According to LAK on r2SCAN geometries, an O atom (bonded to 4 Zn; 3.76 Å from the defect) at interstitial H (charge +1; as a hydroxyl; nearest metals Zn at 2.4 Å, In at 2.7 Å, In at 2.9 Å, Zn at 2.9 Å and In at 2.9 Å) in amorphous InGaZnO4 (remark: such values missed their lab check; a learned potential made the glass; includes a lasting rearrangement of the glass) has a C_Q (e²qQ/h) of ¹⁷O of 4.66 MHz.